Computed values

## quartz (SiO2) (P3_221), Hf on the Si site next to a vacant O site, charge -1, spin 1/2, about C1 symmetry, nucleus: O with 1 Si at 1.58 Å and 1 Hf at 1.97 Å, 1.97 Å from the atom with the most spin
DD-PBE0 on HSE06 geometries results
remark: a lower, rearranged state exists
Fermi contact hyperfine coupling a_iso of ¹⁷O: -1.08 MHz
A_dip(¹⁷O) (A∥ = A_iso + 2A_dip): -4.27 MHz
¹⁷O quadrupole coupling constant: -2.54 MHz
Voronoi spin population of the atom: 0.047 electrons